First-principles data

AlN (aluminum nitride), pair made of Be at the Al position and S at the N position, charge +1, spin 1/2, about Cs symmetry, nucleus: Al with 4 N at 1.89 to 1.90 Å, 1.9 Å from the atom with the most spin by HSE → quadrupole coupling eQVzz/h of ²⁷Al 3.36 MHz, field-gradient asymmetry η 0.28, net spin on the atom (in its Voronoi cell) -0.004 electrons, net s spin on the atom (in its PAW sphere) -0.003 electrons, net p spin on the atom (in its PAW sphere) -0.005 electrons, net d spin on the atom (in its PAW sphere) 0.003 electrons